Simulation summary

Crystal; Space group; System; Method; Result
rhombohedral Ti4WC5; R-3m; substitutional Ag on the Ti site (Ag_Ti) (site 2 of 2), 8.33% Ag-doped; PBEsol; "a-axis lattice constant 3.055 Å; unit-cell parameter c 37.45 Å; mean dopant-site bond length (CN = 6) 2.266 Å; change in average atomic volume 1.270 %"
Co; -; (110) thin film, thickness ~9 Å, Pd replacing the outermost Co atoms; LDA; total magnetic moment per atom 1.28 μB per atom